Calculations on double perovskite Ba2YSbO6 with WC yield an E_form of -2.82 eV/atom.
With HSE, we obtain for LaNiO4 (space group No. 2) an E_form of -1.81 eV/atom.
With HSE06+D3(BJ), we obtain for Zr2TiSSe5 (space group No. 8) (under 0.5 GPa pressure) a calculated electronic band gap of 0.36 eV.
With DFT-LDA, we obtain for AsFCl2 (space group No. 8) (remark: doubtful: it relaxed to a cell whose proportions differ from the given one's by over 8%) an E_form of -1.31 eV/atom.
With r²SCAN, we obtain for ZnTl2Se4 (space group No. 82) an average electron effective mass of 0.08 mₑ.
Calculations on KAg3ZrSe4 (space group No. 215) (under uniaxial strain of +0.8% in the [110] direction) with HISS yield a calculated electronic band gap of 2.44 eV.
Calculations on LaBi4AgS8 (space group No. 160) with PET-OMat-S (machine-learned potential) yield a C44 of 7.25 GPa, a Hill-averaged Poisson ratio of 0.396, a longitudinal sound velocity v_l (polycrystalline) of 3.270 km s⁻¹, a shear sound speed (polycrystalline) of 1.355 km s⁻¹ and a Debye characteristic temperature from elastic data of 147.7 K.
With PET-OMat-S (machine-learned potential), we obtain for Ta2NbMo3 (space group No. 123) an E_form of -0.15 eV/atom.